NaInAsH (space group P63mc)
functional: DFT (r2SCAN)
remark: without LO-TO splitting
highest-frequency Γ mode without LO–TO splitting: 1516 cm-1

ZnIr2Ge (space group Fm-3m)
functional: PET-OMat-S (machine-learned potential)
remark: without LO-TO splitting
highest-frequency Γ mode without LO–TO splitting: 205 cm-1